r²SCAN-D4//ωB97X-D3(BJ) gives dissociative ionization of gaseous ZnCl(NC4H8) to ZnCl⁺ + NC4H8 + 2e⁻ by electron impact (ligand: pyrrolidino) (remark: not checked against measurements) a 0 K thermochemical threshold energy of 11.70 eV.
ωB97M-V/SMD//B3LYP-D4 gives the oxidative attack of ClO⁻ on the Si–Si bond of the Si(OH)3–SiH3 cluster model of Si in water (single-step oxidation in 1 M etchant, 3 extra water molecules treated explicitly) (remark: this method missed its lab check) a largest free energy barrier at 25 °C measured from the reactants or any preceding minimum of 34.7 kJ mol⁻¹, a per-bond log10 TST rate (rate in s⁻¹) for 1 M etchant at T = 25 °C of 6.7 and a dilute-limit log k at 25 °C (k = second-order Eyring rate constant per bond in M⁻¹ s⁻¹) of 6.7.